DFT results

compound  space group  functional  result
BaSr4Pt  C2/c, monoclinic  r²SCAN  shear elastic modulus 8.4 GPa; tensile modulus 20.7 GPa; Poisson's ratio 0.23; crystallographic density Dx 3.83 g/cm^3; K 12.4 GPa; AU 1.1
TmCo2Si2  I4/mmm  r²SCAN  optical dielectric constant (real part, 633 nm) -3.4; ε″(633 nm) 15
Cs2RbK3I6  C2/m, monoclinic  r2SCAN+rVV10  heat of formation -1.71 eV/atom
Ti2TaPd3  Cmmm, orthorhombic  r²SCAN  magnetization M 0.00 μB per atom